Calculated properties

With LC-ωPBE + transition-state theory with a kT/h prefactor, we obtain for a threefold-coordinated Si atom (O_3≡Si•) near the interface of SiO2 on Si(001) (model 2) (2.6 Å into the amorphous SiO2 from interface 1, total charge 0, reaction: Si• + NH3 → Si-NH2 + H) (remark: one path at one site in one model; the bonds that change differ from those named; the released atom ends up bonded, not free; only one step of a longer route, starting from an intermediate; not checked against measurements) a log10(k_reverse [s⁻¹]) at 125 °C, incl. ZPE of -3.8 and a log10(k_reverse [s⁻¹]) at 400 °C, incl. ZPE of 3.2.
Calculations on a Si dangling bond (backed by three O) near the interface of SiO2 on Si0.75Ge0.25(110) strained to Si (4.3 Å into the amorphous SiO2 from interface 2, total charge 0, reaction: Si• + H2S → Si-SH + H) with r2SCAN + transition-state theory with a kT/h prefactor (remark: one path at one site in one model; the bonds that change differ from those named; an end point may not be fully relaxed; may include a change elsewhere in the stack; only one step of a longer route, starting from an intermediate; not checked against measurements) yield a log10(k_reverse [s⁻¹]) at 125 °C, incl. ZPE of 7.7 and a log10(k_reverse [s⁻¹]) at 400 °C, incl. ZPE of 10.0.